Simulation summary

crystal & space group & system & lab value & method & remark & result \\
\hline
rhombohedral Fe₂P & R3̄m & - & Fe2P (P-62m): formation enthalpy = -161 kJ/mol (298 K) & DFT-r2SCAN & - & formation enthalpy -0.21 eV atom⁻¹ \\
tetragonal BeSiAs₂ & P4̄m2 & - & - & DFT-r2SCAN & - & bulk modulus B0 85 GPa \\
tetragonal TaNi₄IrBi₂ (001) surface & P4/mmm & no spin & - & DFT-r2SCAN & - & WF 4.29 eV \\
tetragonal ordered Ba₀.₅Sr₀.₅Te & P4/mmm & - & - & r2SCAN+rVV10 & - & total magnetic moment per atom 0.00 μB per atom \\
rhombohedral ordered ThTe₀.₅Se₀.₅ & R3̄m & - & - & r2SCAN+rVV10 & - & total magnetic moment per atom 0.00 μB per atom \\
orthorhombic Ba₂CdHfO₅ & Ima2 & ion: Cu, by: interstitial, directions: 1 & - & r2SCAN (on a learned potential's structures, which DFT didn't relax again where its forces were small, with any size correction from that potential's own relaxations) & here with no correction for the supercell's size & copper interstitial migration energy along the most favorable pathway 1.00 eV \\
monoclinic Hf₅NbC₆ & C2/m & slab: large & - & RPBE & - & H adsorption energy (RPBE) -0.23 eV \\
In3GaTe4 & R3m & - & - & r2SCAN+rVV10 & - & density 5.58 g/cm³; cohesive energy (E_coh) 3.04 eV atom⁻¹ \\
orthorhombic LiZn₂Be₂AlS₆ & Pna2₁ & - & - & r2SCAN, averaged at 300 K, over all directions & - & average hole effective mass 1.47 m₀ \\
rhombohedral Mg₁₂FeO₁₃ & R3̄ & - & - & r2SCAN+U & the magnetic order is undecided & total magnetic moment per atom 0.15 μB per atom \\
tetragonal NaGd₂Os₅Si₅ & P4/nmm & - & - & DFT-r2SCAN & - & volume per atom 17.4 A^3/atom \\
cubic Ni₈SnP₂₄ & Pm3̄ & - & - & DFT-r2SCAN & - & volume per atom 14.7 A^3/atom \\
tetragonal In₄Sb₃Se (101) surface & I4̄2m & - & - & r2SCAN+rVV10 & - & surface formation energy 0.39 J m-2 \\
monoclinic CsNi₁₂AlTi₂O₁₈ & C2/m & - & - & r2SCAN+U & - & shear modulus 31 GPa; elastic modulus (E) 85 GPa \\
trigonal Hf₂SnB₃ & P3̄m1 & - & - & DFT-r2SCAN & - & density 10.74 g/cm³; energy above the convex hull of competing phases 61 meV atom⁻¹; cohesive energy (E_coh) 6.57 eV atom⁻¹; total density of states (TDOS) at EF 0.15 per eV per atom \\
tetragonal Mg₃Be₄CdH₁₆ & P4̄ & - & - & DFT-r2SCAN & - & total magnetic moment per atom 0.00 μB per atom \\